tetragonal Co4Pt3Pd2Ni in P4/mmm, no. 123, (110)-oriented surface, slab thickness = 5.6 Å by DFT (PBEsol) => average DOS within approximately ±0.2 eV of the Fermi level 1.563 states/eV per atom, spin polarisation of the electronic states near the Fermi level -66.25 %, largest local spin magnetic moment μ_spin 2.099 μB
tetragonal LuZnSn2 in P4/nmm, no. 129, (100)-oriented surface, slab thickness = 8.5 Å by DFT (PBEsol) => average DOS within approximately ±0.2 eV of the Fermi level 0.622 states/eV per atom
monoclinic Sc6Ge2PTe3 in C2/m, no. 12, (010)-oriented surface, slab thickness = 11.8 Å by DFT (PBEsol) => average DOS within approximately ±0.2 eV of the Fermi level 0.451 states/eV per atom
trigonal La2Pd6Sn in P-3m1, no. 164 by DFT (PBEsol) => average DOS within approximately ±0.2 eV of the Fermi level 0.540 states/eV per atom, polycrystalline shear modulus in the Voigt-Reuss-Hill approximation 26.09 GPa, E_VRH 72.83 GPa, C11 178.4 GPa, C12 93.55 GPa, C13 90.27 GPa
Sr2Pt2Pd2P3 in I-4m2 by HSE06 hybrid DFT => average DOS within approximately ±0.2 eV of the Fermi level 0.243 states/eV per atom
rhombohedral VMn3Te8 in R-3m, no. 166, freestanding sheet, thickness 1 layer by r2SCAN meta-GGA => average DOS within approximately ±0.2 eV of the Fermi level 0.439 states/eV per atom, spin polarisation of the electronic states near the Fermi level 78.21 %, largest local spin magnetic moment μ_spin 3.603 μB
tetragonal V8Ru in I4/mmm, no. 139 by DFT (PBEsol) => average DOS within approximately ±0.2 eV of the Fermi level 1.221 states/eV per atom
tetragonal Hf4ZnGa in P4/mcc, no. 124, (101)-oriented surface, slab thickness = 8.1 Å by TASK => average DOS within approximately ±0.2 eV of the Fermi level 0.823 states/eV per atom